Relaxed structures from a DFT study of the gas-phase insertion TaCl5 + SiHCl → Ta(SiHCl2)Cl4

They can include metastable forms and fragments. Learned potentials proposed many of the starting structures.

The reactants' complex (6 Cl, 1 H, 1 Si and 1 Ta atoms, singlet), relaxed in ωB97X-D3(BJ):
9
pbc="F F F"
Ta 0.617 -0.367 0.634
Cl -0.67 -2.084 -0.16
Cl 2.541 -1.369 -0.012
Cl 1.639 1.704 0.724
Cl -1.523 0.953 0.784
Cl 0.444 -0.769 2.86
Si -0.987 1.477 -1.395
H 0.214 0.322 -1.116
Cl -2.276 0.131 -2.32
